First-principles data

With HSE06 ΔSCF on r²SCAN+rVV10 geometries, we obtain for a Zn atom (in C2H5OZn; bonded to O, and to 2 O of the surface) of the adsorbed product of the step O-ZnEt* + H2O2 → O-Zn(OEt)* + H2O (earlier: ZnEt2 binds at O-H and loses Et as C2H6) on hydroxylated wurtzite ZnO(0001) with a bridging OH density of 5.6 × 10¹⁴ cm⁻² (coverage 0.92 per nm²) (remark: not checked against measurements; the slab has an unscreened polarization field; the product may have lower forms) a core-level Zn 2p3/2 binding-energy shift (relative to Zn bonded to 2 C in gaseous ZnEt2) of -3.87 eV.